Calculated properties

hybrid DFT (HSE06) run on orthorhombic ScNbO4 in Cmc2_1 finished: formation energy = -3.10 eV per atom
LDA (VWN) run on trigonal Cd2MnI6 in P-31m finished: largest spin moment on one atom = 4.353 μB
DFT (PBEsol) run on NaRbO2 in Imm2 (remark: without LO-TO splitting) finished: highest zone-center phonon = 835 cm⁻¹
DFT (r2SCAN) run on hexagonal LiTaO2 in P6_3/mmc finished: lowest optical phonon at the zone centre (negative if imaginary) = 54.54 cm⁻¹, mean electronic relative permittivity = 7.369, long-wavelength refractive index (mean over directions) = 2.715, birefringence (extraordinary less ordinary index) = -1.156